Relaxed structures from a DFT study of these cases:
- an O vacancy with 2 N in place of 2 O beside it near the interface of Al2O3 on cation-terminated In0.5Ga0.5As(001)
- an O vacancy near the interface of Al2O3 on cation-terminated In0.5Ga0.5As(001)

They can include metastable forms and reference structures, such as a clean host or a free molecule. Learned potentials proposed many of the starting structures, and made any amorphous part.

A periodic cell (Al58As48Ga28H2In28N2O95, charge -2), relaxed in r2SCAN:
261
Lattice="11.849 0 0 0 11.7451 0 0.4268 0.5867 31.418" pbc="T T T"
In 0.394 0.134 0.047
O 7.629 10.445 0.026
Ga 9.101 3.11 0.136
In 6.537 5.541 0.058
Ga 2.624 3.307 0.234
In 11.578 6.462 0.316
In 6.117 0.115 0.375
Ga 8.889 9.19 0.597
Ga 2.922 9.267 0.864
As 4.362 4.708 1.517
As 7.636 1.797 1.661
As 10.263 4.679 1.69
As 7.532 7.428 1.707
As 1.654 1.662 1.806
As 1.609 7.512 1.825
As 10.426 10.729 1.754
As 4.45 10.699 2.011
In 5.908 3.249 3.093
Ga 9.014 0.328 3.194
In 0.045 3.192 3.152
Ga 3.126 6.101 3.19
Ga 8.884 6.076 3.237
In 6.013 8.964 3.231
In 11.864 9.135 3.23
Ga 2.988 0.357 3.394
As 1.695 4.643 4.616
As 7.633 10.524 4.605
As 4.442 1.792 4.73
As 10.297 1.797 4.702
As 7.519 4.625 4.681
As 4.361 7.601 4.714
As 10.299 7.573 4.653
As 1.643 10.534 4.744
In 6.032 0.223 6.124
In 0.092 6.12 6.107
Ga 8.952 9.065 6.125
In 11.884 0.292 6.174
Ga 3.029 3.228 6.163
Ga 8.917 3.207 6.172
In 5.979 6.134 6.177
Ga 3.005 9.075 6.194
As 7.584 1.712 7.626
As 1.659 1.76 7.621
As 4.379 4.67 7.639
As 10.322 4.668 7.595
As 1.646 7.59 7.624
As 7.583 7.624 7.616
As 4.408 10.536 7.61
As 10.292 10.532 7.607
Ga 8.947 0.248 9.106
Ga 3.041 0.276 9.067
In 5.986 3.189 9.103
In 11.895 3.204 9.124
Ga 3.015 6.128 9.1
Ga 8.966 6.141 9.068
In 5.969 9.062 9.127
In 11.873 9.054 9.088
As 7.607 4.675 10.528
As 1.654 10.539 10.482
As 4.393 1.726 10.559
As 10.311 1.704 10.581
As 1.637 4.702 10.572
As 4.398 7.54 10.575
As 10.307 7.571 10.572
As 7.575 10.538 10.571
Ga 2.966 9.031 11.946
In 11.951 0.23 12.034
Ga 3.029 3.23 12.007
Ga 8.948 3.214 12.04
Ga 8.909 9.023 12.031
In 6.024 0.302 12.069
In 6.039 6.096 12.089
In 11.91 6.148 12.121
As 4.335 10.492 13.332
As 1.647 1.796 13.444
As 10.331 10.462 13.428
As 7.571 1.829 13.543
As 4.399 4.643 13.512
As 10.311 4.643 13.549
As 7.597 7.583 13.577
As 1.638 7.678 13.55
Ga 3.034 11.999 14.767
Ga 9.028 12.018 14.822
In 5.846 9.078 14.91
Ga 3.018 6.149 14.963
In 11.981 3.261 15.063
Ga 8.957 6.055 15.098
In 11.727 8.974 15.099
In 5.858 3.165 15.157
As 7.632 10.531 16.128
As 1.521 10.713 16.22
As 4.667 1.131 16.353
As 10.36 1.635 16.404
As 2 4.487 16.405
As 4.45 7.559 16.518
As 7.483 4.681 16.574
As 10.319 7.424 16.727
Ga 2.775 9.057 17.478
Ga 8.921 3.055 17.8
Ga 8.519 8.964 17.83
In 0.559 6.013 17.872
In 6.751 6.942 17.935
In 0.33 0.528 18.022
Ga 3.343 2.033 18.077
O 1.476 7.866 18.185
In 6.767 11.667 18.306
O 1.523 2.213 18.583
H 9.831 3.859 18.794
O 7.985 1.771 18.881
O 4.423 3.241 18.982
O 2.555 10.013 19.112
N 8.487 10.284 19.233
O 3.532 5.873 19.61
O 3.639 0.932 19.661
O 0.701 4.817 19.728
Al 4.86 4.792 19.694
Al 1.173 8.711 19.69
O 6.226 5.97 19.792
N 5.594 10.629 19.801
O 11.4 9.442 19.867
O 11.499 11.902 19.949
Al 1.174 3.15 20.026
Al 3.794 10.931 20.04
Al 10.103 10.708 20.082
Al 7.122 9.943 20.539
Al 8.36 1.807 20.599
O 11.943 7.274 20.596
Al 4.266 2.321 20.661
O 11.521 2.65 20.832
Al 3.228 6.794 20.996
O 2.402 8.308 20.961
O 2.65 3.156 21.149
O 9.509 0.623 21.224
O 5.284 3.81 21.158
Al 0.481 5.738 21.196
O 7.238 8.297 21.348
O 6.82 1.791 21.41
O 8.714 3.388 21.45
Al 6.291 6.761 21.397
Al 11.011 8.541 21.45
Al 11.428 0.953 21.622
O 9.634 9.784 21.609
O 3.121 10.691 21.791
Al 10.424 3.482 21.968
Al 6.88 3.678 21.987
O 2.105 5.767 22.02
O 4.633 6.914 22.036
O 7.321 10.991 22.008
O 4.434 1.148 22.119
Al 6.081 0.474 22.325
O 1.278 1.057 22.336
O 11.038 5.102 22.252
O 6.972 5.503 22.464
O 9.924 7.524 22.507
Al 2.241 9.261 22.455
Al 2.823 4.215 22.559
O 0.424 9.178 22.567
Al 8.52 8.648 22.656
Al 2.891 0.438 22.759
Al 9.109 11.338 22.792
O 10.966 11.552 23.085
O 11.018 2.405 23.239
O 4.204 4.714 23.546
Al 10.294 6.168 23.546
O 6.499 3.049 23.614
O 1.497 3.834 23.684
O 2.978 8.148 23.66
O 8.823 1.144 23.807
Al 1.028 2.109 23.79
Al 3.932 6.583 23.854
O 8.784 9.971 23.912
Al 11.924 10.332 23.885
O 7.717 7.766 23.993
O 1.894 10.419 24.137
Al 7.209 6.117 24.159
O 6.213 12.191 24.198
O 2.812 1.429 24.271
O 8.98 5.272 24.291
Al 7.353 1.77 24.455
O 11.787 6.495 24.477
Al 5.413 4.013 24.658
O 5.431 6.953 24.674
Al 10.304 1.656 24.83
Al 1.163 5.23 24.787
Al 2.51 9.042 25.11
O 12.095 1.437 25.207
O 2.705 5.952 25.196
Al 8.288 8.965 25.261
O 11.139 9.619 25.295
O 6.809 4.865 25.362
O 6.447 9.617 25.475
O 10.26 3.346 25.739
Al 8.565 4.152 25.683
O 9.586 7.612 25.668
Al 3.646 1.513 25.83
Al 11.506 7.864 25.788
Al 6.067 11.293 25.753
O 4.64 3.036 25.886
Al 5.504 8.198 25.916
O 7.859 2.487 25.962
O 1.369 8.376 26.248
O 3.843 8.81 26.226
O 9.75 12.23 26.202
O 1.031 4.41 26.34
O 4.56 11.873 26.418
Al 0.717 1.103 26.841
Al 10.356 10.53 26.751
O 8.7 9.695 26.857
Al 2.741 5.226 26.97
O 2.379 1.545 27.079
Al 11.412 3.705 27.075
O 4.536 5.557 27.077
Al 9.529 6.602 27.1
O 11.283 6.587 27.084
O 12.1 11.237 27.113
O 6.903 12.092 27.128
O 6.675 7.575 27.172
Al 8.461 1.241 27.296
O 8.854 4.995 27.261
Al 4.897 3.846 27.626
Al 2.717 8.202 27.64
O 11.51 2.098 27.859
O 2.059 6.537 27.998
O 3.104 3.863 28.109
Al 5.657 6.413 28.177
Al 7.874 8.728 28.186
O 10.998 9.369 28.211
Al 5.438 0.589 28.294
O 4.924 2.259 28.367
O 6.367 4.663 28.446
O 8.84 2.613 28.501
Al 0.42 6.184 28.452
O 4.295 7.817 28.477
O 9.038 7.359 28.56
Al 3.088 2.092 28.69
Al 8.072 4.196 28.714
O 11.758 4.508 28.688
O 2.056 9.638 28.698
Al 0.428 10.457 28.652
O 9.152 11.962 28.742
O 6.505 9.768 28.837
O 3.779 12.014 29.072
Al 10.436 1.411 29.181
Al 10.241 8.388 29.514
Al 5.358 8.655 29.574
O 8.773 9.442 29.649
Al 7.874 10.983 29.64
O 11.64 7.143 29.716
O 11.688 11.797 29.716
O 6.522 12.219 29.739
O 6.236 7.116 29.82
Al 3.123 10.594 29.755
O 1.723 2.167 29.867
Al 0.598 3.526 30.007
O 8.351 4.693 30.441
O 10.858 2.66 30.555
H 4.079 3.29 30.637
O 4.289 9.543 30.624
O 1.447 4.665 31.055
O 2.185 10.882 31.215
O 10.626 8.695 31.265

A periodic cell (Al58As48Ga28H2In28N2O95, charge -2), relaxed in r2SCAN:
261
Lattice="11.849 0 0 0 11.7451 0 0.4268 0.5867 31.418" pbc="T T T"
In 6.561 5.571 0.03
In 0.438 0.095 0.055
Ga 9.119 3.095 0.101
O 7.91 10.599 0.072
Ga 2.666 3.266 0.217
In 11.46 6.584 0.294
In 6.165 0.057 0.406
Ga 8.99 9.268 0.813
Ga 2.923 9.186 0.876
As 4.394 4.708 1.499
As 7.662 1.794 1.656
As 10.274 4.688 1.657
As 7.558 7.456 1.723
As 1.686 1.647 1.811
As 1.573 7.47 1.836
As 10.554 10.759 1.885
As 4.464 10.64 1.992
In 0.075 3.206 3.128
In 5.941 3.259 3.087
Ga 9.039 0.353 3.23
Ga 3.137 6.072 3.183
Ga 8.906 6.072 3.24
In 6.029 8.956 3.275
In 0.096 9.109 3.332
Ga 3.034 0.347 3.386
As 1.718 4.632 4.621
As 7.661 10.531 4.618
As 4.482 1.791 4.72
As 10.333 1.828 4.708
As 7.544 4.63 4.686
As 4.365 7.585 4.718
As 10.317 7.56 4.678
As 1.714 10.55 4.785
In 6.068 0.238 6.14
In 0.128 6.117 6.124
Ga 8.981 9.072 6.142
In 11.919 0.312 6.18
Ga 3.063 3.222 6.165
Ga 8.953 3.226 6.185
In 6.005 6.138 6.185
Ga 3.056 9.078 6.228
As 7.625 1.727 7.632
As 1.692 1.773 7.631
As 4.408 4.674 7.641
As 10.357 4.678 7.611
As 1.68 7.597 7.634
As 7.608 7.636 7.621
As 4.455 10.549 7.629
As 10.33 10.544 7.608
Ga 3.074 0.289 9.078
Ga 8.992 0.267 9.115
In 6.022 3.201 9.108
In 11.934 3.22 9.145
Ga 3.055 6.144 9.112
Ga 9.003 6.163 9.074
In 11.909 9.067 9.099
In 6.016 9.081 9.151
As 7.639 4.701 10.519
As 1.689 10.553 10.489
As 4.426 1.743 10.557
As 10.354 1.719 10.593
As 1.674 4.731 10.584
As 4.428 7.568 10.587
As 10.348 7.584 10.581
As 7.627 10.558 10.579
Ga 3.066 3.253 12.008
Ga 8.983 3.252 12.032
Ga 8.965 9.049 12.045
Ga 3.004 9.066 11.973
In 11.991 0.237 12.056
In 6.06 0.32 12.066
In 6.084 6.131 12.086
In 11.958 6.177 12.148
As 1.721 1.794 13.439
As 4.387 10.52 13.354
As 7.608 1.852 13.505
As 4.459 4.66 13.503
As 10.361 4.656 13.547
As 10.352 10.497 13.452
As 7.639 7.613 13.574
As 1.666 7.732 13.588
Ga 3.138 0.304 14.814
Ga 9.087 0.373 14.852
Ga 3.144 6.223 14.916
In 5.889 9.096 14.93
In 11.894 3.082 15.035
In 5.958 3.185 15.134
Ga 8.998 6.083 15.078
In 11.768 9.077 15.165
As 7.607 10.629 16.114
As 1.823 4.649 16.249
As 1.6 10.808 16.295
As 4.579 1.368 16.466
As 10.546 1.41 16.478
As 4.494 7.565 16.547
As 7.586 4.694 16.556
As 10.299 7.512 16.721
Ga 3.063 2.931 17.51
Ga 2.765 9.043 17.474
Ga 9.137 3 17.639
In 0.436 6.081 17.894
In 6.83 6.943 17.922
Ga 8.46 9.091 17.864
O 1.482 7.876 18.226
In 6.736 11.775 18.295
O 1.5 2.39 18.488
H 9.991 3.911 18.606
O 8.163 1.763 18.714
In 1.365 12.009 18.686
O 4.268 3.34 18.89
O 2.463 10.063 19.186
N 8.47 10.396 19.267
O 3.481 5.978 19.569
O 0.675 4.896 19.703
Al 4.776 4.858 19.668
Al 1.117 8.693 19.734
N 5.553 10.618 19.704
O 3.284 0.814 19.752
O 6.169 6.008 19.757
O 11.332 9.43 19.835
Al 1.096 3.214 19.971
Al 10.132 10.794 20.089
Al 3.813 10.907 20.147
O 11.683 11.856 20.119
Al 8.398 1.829 20.449
Al 4.079 2.316 20.477
O 11.943 7.304 20.642
Al 7.078 10.101 20.57
O 11.503 2.664 20.809
O 6.709 1.895 20.913
Al 3.218 6.863 20.981
O 2.377 8.366 21.006
O 2.545 3.185 21.096
O 5.09 3.861 21.124
O 9.548 0.652 21.188
Al 0.515 5.76 21.209
O 7.183 8.385 21.327
O 8.723 3.371 21.358
Al 6.274 6.807 21.356
Al 10.956 8.575 21.442
O 9.596 9.82 21.62
Al 11.432 0.996 21.699
Al 6.793 3.635 21.797
Al 10.399 3.479 21.94
O 3.167 10.685 21.907
O 4.427 1.266 22.005
O 2.152 5.789 22.028
O 4.627 6.979 22.03
O 7.269 11.26 21.977
O 11.068 5.093 22.225
O 6.986 5.45 22.296
Al 6.154 0.941 22.369
O 1.291 1.042 22.385
Al 2.896 4.191 22.519
O 9.892 7.511 22.492
Al 2.184 9.309 22.524
Al 8.467 8.612 22.616
O 0.361 9.231 22.55
Al 2.964 0.524 22.702
Al 9.016 11.353 22.789
O 11.017 2.38 23.205
O 6.588 2.666 23.247
O 10.883 11.585 23.219
Al 10.33 6.143 23.502
O 4.17 4.769 23.589
O 1.535 3.815 23.659
Al 3.821 6.598 23.743
O 2.888 8.131 23.697
Al 1.087 2.094 23.818
O 8.775 1.111 23.854
O 7.605 7.632 23.903
O 8.634 9.913 23.864
Al 11.849 10.311 23.927
Al 7.399 5.905 23.957
O 9.054 5.144 24.191
O 1.786 10.342 24.229
O 2.87 1.4 24.275
O 6.154 12.176 24.276
Al 7.293 1.759 24.521
O 11.783 6.44 24.483
Al 10.321 1.529 24.755
Al 1.153 5.155 24.796
O 5.21 6.75 24.803
O 12.114 1.419 25.206
Al 5.052 4.756 25.195
O 6.844 4.776 25.187
Al 8.173 8.863 25.197
Al 2.414 8.987 25.175
O 2.663 5.881 25.277
O 11.047 9.533 25.298
O 6.347 9.495 25.42
O 9.492 7.512 25.591
O 10.239 3.265 25.742
Al 8.574 4.074 25.661
Al 3.739 1.495 25.822
Al 11.427 7.785 25.781
Al 6.073 11.206 25.752
O 4.645 3.079 25.909
Al 5.389 8.113 25.929
O 7.813 2.47 26.013
O 9.749 12.171 26.189
O 1.012 4.294 26.338
O 1.273 8.277 26.295
O 3.742 8.733 26.295
O 4.585 11.808 26.466
Al 10.271 10.468 26.731
Al 0.756 1.014 26.816
O 8.597 9.623 26.779
O 4.562 5.354 26.938
Al 2.644 5.073 27.026
O 2.417 1.475 27.059
Al 11.39 3.602 27.067
O 11.163 6.533 27.086
Al 9.402 6.581 27.08
O 6.581 7.431 27.112
O 12.096 11.154 27.094
O 6.951 11.989 27.137
O 8.764 4.958 27.229
Al 8.47 1.211 27.275
Al 4.891 3.643 27.685
Al 2.613 8.052 27.655
O 11.555 2.014 27.853
O 1.941 6.394 28.024
Al 7.641 8.75 28.093
O 3.132 3.765 28.185
Al 5.617 6.29 28.162
O 10.848 9.383 28.223
Al 5.44 12.077 28.29
O 4.939 2.058 28.396
O 8.837 2.573 28.504
O 6.308 4.562 28.465
Al 12.127 6.132 28.473
O 8.881 7.374 28.505
O 4.175 7.517 28.474
O 6.099 9.657 28.511
Al 12.213 10.38 28.643
Al 3.103 1.918 28.704
Al 8.047 4.14 28.699
O 11.72 4.429 28.682
O 1.964 9.494 28.733
O 9.249 11.945 28.717
O 3.741 11.864 29.09
Al 10.52 1.365 29.188
Al 10.023 8.405 29.476
Al 5.208 8.522 29.481
O 8.469 9.424 29.564
O 11.449 7.113 29.705
Al 8.077 11.096 29.731
O 11.713 11.731 29.735
O 6.212 7.068 29.77
Al 3.048 10.461 29.767
O 6.548 12.019 29.775
O 1.736 2.073 29.87
Al 0.638 3.466 29.989
O 8.355 4.677 30.411
O 10.891 2.612 30.555
O 4.193 9.37 30.609
H 4.14 3.211 30.666
O 1.494 4.591 31.026
O 10.507 8.79 31.184
O 2.168 10.8 31.248

A periodic cell (Al58As48Ga28H2In28N2O95, charge -2), relaxed in r2SCAN:
261
Lattice="11.849 0 0 0 11.7451 0 0.4268 0.5867 31.418" pbc="T T T"
In 6.526 5.632 0.032
In 0.45 0.12 0.087
Ga 9.083 3.131 0.09
O 7.885 10.631 0.123
Ga 2.674 3.294 0.229
In 11.438 6.626 0.298
In 6.139 0.093 0.455
Ga 8.978 9.299 0.842
Ga 2.909 9.194 0.877
As 4.409 4.715 1.509
As 10.283 4.695 1.644
As 7.676 1.813 1.669
As 7.571 7.463 1.737
As 1.72 1.658 1.823
As 1.58 7.464 1.832
As 10.571 10.765 1.898
As 4.462 10.622 2.007
In 0.092 3.215 3.121
In 5.963 3.269 3.101
Ga 9.062 0.359 3.242
Ga 3.151 6.067 3.189
Ga 8.928 6.064 3.242
In 6.047 8.954 3.288
In 0.12 9.105 3.339
Ga 3.053 0.336 3.402
As 1.755 4.608 4.623
As 7.701 10.51 4.618
As 4.525 1.766 4.72
As 10.381 1.815 4.709
As 7.588 4.613 4.695
As 10.357 7.535 4.676
As 4.403 7.556 4.721
As 1.753 10.522 4.795
In 6.109 0.206 6.145
In 0.172 6.093 6.128
Ga 9.028 9.042 6.143
In 0.115 0.288 6.184
Ga 3.11 3.187 6.166
Ga 9.005 3.202 6.189
In 6.052 6.116 6.194
Ga 3.106 9.042 6.232
As 1.761 1.721 7.632
As 7.696 1.675 7.619
As 4.476 4.62 7.635
As 10.426 4.633 7.615
As 1.749 7.546 7.634
As 7.674 7.592 7.626
As 4.521 10.492 7.633
As 10.394 10.498 7.604
Ga 3.14 0.221 9.081
Ga 9.065 0.219 9.112
In 6.1 3.141 9.095
In 0.161 3.167 9.148
Ga 3.127 6.079 9.108
Ga 9.075 6.11 9.08
In 0.136 9.022 9.091
In 6.095 9.033 9.165
As 4.532 1.652 10.54
As 7.74 4.604 10.51
As 1.755 10.494 10.501
As 10.435 1.657 10.593
As 1.778 4.642 10.581
As 4.518 7.488 10.573
As 10.448 7.519 10.567
As 7.731 10.499 10.583
Ga 3.181 3.138 11.992
Ga 3.084 8.975 11.95
Ga 9.089 8.989 12.041
In 6.171 0.251 12.077
Ga 9.094 3.179 12.063
In 6.164 6.008 12.057
In 0.2 6.086 12.126
In 0.2 11.921 12.078
As 4.493 10.421 13.308
As 1.808 1.721 13.436
As 4.561 4.53 13.488
As 7.798 7.463 13.48
As 1.776 7.605 13.546
As 10.472 10.402 13.51
As 7.722 1.772 13.551
As 10.496 4.568 13.572
In 6.003 8.873 14.763
Ga 3.157 11.889 14.755
Ga 3.163 6.021 14.898
Ga 9.168 12.001 14.898
In 0.292 3.131 15.102
Ga 9.185 6.058 15.091
In 6.117 3.178 15.178
In 11.986 8.973 15.179
As 7.679 10.4 16.031
As 4.686 1.245 16.32
As 1.882 10.57 16.327
As 2.112 4.463 16.426
As 4.609 7.375 16.393
As 10.632 1.458 16.45
As 7.773 4.667 16.548
As 10.485 7.47 16.759
Ga 9.372 3.136 17.74
Ga 3.31 9.003 17.704
In 6.845 6.837 17.838
Ga 8.478 8.937 17.827
In 5.927 11.047 17.832
In 0.809 6.13 17.892
Ga 3.37 2.098 18.097
In 0.6 12 18.204
O 1.705 8.034 18.306
H 10.377 4.13 18.417
O 1.571 2.134 18.659
O 8.372 2.043 18.762
N 4.512 9.928 18.94
O 4.479 3.304 18.96
N 8.277 10.348 19.155
O 1.725 10.553 19.441
O 3.455 5.984 19.549
O 3.821 0.92 19.644
O 0.747 4.843 19.722
Al 4.77 4.888 19.665
O 6.159 6.043 19.737
Al 0.999 8.901 19.677
O 11.075 9.417 19.8
Al 1.164 3.152 20.04
Al 9.917 10.819 19.989
Al 3.36 10.958 19.983
O 11.287 11.949 19.962
Al 8.23 1.881 20.428
Al 4.527 2.335 20.598
O 11.891 7.331 20.593
Al 7.482 9.992 20.74
O 11.47 2.679 20.825
O 6.499 1.881 20.868
Al 3.14 6.947 20.908
O 2.33 8.483 20.916
O 2.639 3.165 21.117
O 9.302 0.685 21.249
O 5.173 4.005 21.19
Al 0.465 5.777 21.159
Al 6.197 6.82 21.334
O 8.612 3.405 21.405
O 7.134 8.358 21.405
Al 10.85 8.555 21.38
O 9.285 9.819 21.542
Al 11.307 0.977 21.608
O 3.067 10.801 21.839
Al 10.331 3.493 21.919
Al 6.82 3.778 21.885
O 7.069 11.233 21.949
O 2.101 5.852 22
O 4.552 7.02 21.98
O 4.395 1.323 22.152
O 10.983 5.125 22.18
O 1.176 1.08 22.332
Al 6.092 0.95 22.448
O 6.969 5.565 22.361
Al 2.11 9.382 22.45
Al 2.829 4.235 22.497
O 9.83 7.55 22.513
O 12.106 9.257 22.471
Al 2.869 0.612 22.686
Al 8.396 8.584 22.732
Al 8.953 11.419 22.823
O 10.813 11.55 23.048
O 10.906 2.443 23.242
O 6.608 2.679 23.237
Al 10.277 6.146 23.485
O 1.444 3.866 23.626
O 4.104 4.814 23.574
O 2.824 8.184 23.628
Al 3.766 6.65 23.678
Al 0.949 2.144 23.769
O 8.745 1.118 23.927
O 8.59 9.965 23.881
Al 11.774 10.338 23.858
Al 7.293 5.995 24.043
O 7.549 7.705 24.027
O 8.974 5.236 24.248
O 1.705 10.368 24.157
O 6.144 0.471 24.309
O 2.733 1.444 24.279
O 11.712 6.475 24.477
Al 7.265 1.803 24.557
Al 1.098 5.2 24.782
O 5.167 6.802 24.753
Al 10.232 1.676 24.85
Al 2.351 9.02 25.115
O 12.021 1.454 25.19
Al 4.955 4.801 25.187
O 6.753 4.804 25.211
O 2.608 5.931 25.257
Al 8.13 8.959 25.266
O 10.997 9.612 25.274
O 6.305 9.571 25.452
Al 8.501 4.155 25.702
O 9.457 7.623 25.65
Al 3.647 1.546 25.805
O 10.185 3.359 25.789
Al 11.365 7.842 25.776
Al 6.019 11.272 25.798
O 4.559 3.126 25.901
Al 5.349 8.165 25.902
O 7.781 2.534 26.027
O 3.689 8.773 26.235
O 9.703 0.514 26.255
O 0.967 4.343 26.331
O 1.218 8.334 26.263
O 4.522 11.881 26.46
Al 10.248 10.542 26.733
Al 0.699 1.07 26.798
O 8.558 9.732 26.819
O 4.501 5.412 26.92
Al 2.59 5.127 27.013
O 2.353 1.527 27.065
Al 11.359 3.674 27.103
O 11.122 6.568 27.086
Al 9.361 6.65 27.107
O 6.543 7.49 27.093
O 12.055 11.209 27.091
O 6.897 12.067 27.175
Al 8.417 1.292 27.343
O 8.68 5.05 27.254
Al 2.579 8.111 27.615
Al 4.829 3.701 27.682
O 11.513 2.068 27.858
O 1.904 6.46 28.004
Al 5.568 6.353 28.144
Al 7.608 8.826 28.12
O 3.074 3.822 28.181
O 10.82 9.436 28.219
Al 5.406 12.151 28.333
O 4.889 2.124 28.407
O 4.143 7.586 28.437
O 8.71 2.664 28.514
O 6.229 4.633 28.472
Al 12.097 6.195 28.474
O 8.842 7.449 28.527
O 6.063 9.716 28.516
Al 12.201 10.415 28.628
Al 3.055 1.971 28.705
Al 7.963 4.221 28.722
O 11.71 4.489 28.708
O 1.949 9.545 28.708
O 9.224 12.044 28.791
O 3.706 11.916 29.101
Al 10.573 1.365 29.229
Al 9.997 8.472 29.489
Al 5.172 8.571 29.468
O 8.446 9.5 29.582
O 11.425 7.176 29.704
O 11.734 11.752 29.743
O 6.17 7.121 29.761
Al 3.022 10.502 29.768
Al 8.059 11.167 29.785
O 6.516 12.07 29.815
O 1.699 2.115 29.878
Al 0.624 3.52 30.019
O 8.307 4.742 30.429
O 10.874 2.651 30.554
H 4.12 3.241 30.649
O 4.162 9.404 30.601
O 1.496 4.625 31.056
O 10.492 8.841 31.19
O 2.15 10.814 31.258
